First-principles data

1. OH-terminated α-cristobalite SiO2(101), 4.9 single SiOH/nm², reaction O-Mn(EtCp)* + NH3 → O-Mn(NH2)* + EtCpH (co-reactant's ligand exchange; following O-H* + Mn(EtCp)2 → O-Mn(EtCp)* + EtCpH; the grafted Mn is bonded to one O and one OH of the surface), 1.63 nm² cell: transition-state theory on ωB97M-V//r2SCAN+rVV10 (remark: r2SCAN+rVV10 missed its lab check on barriers; a lower path may exist) base-10 logarithm of the rate constant (s⁻¹) at 400 °C, with the adsorbed state as the initial state 0.8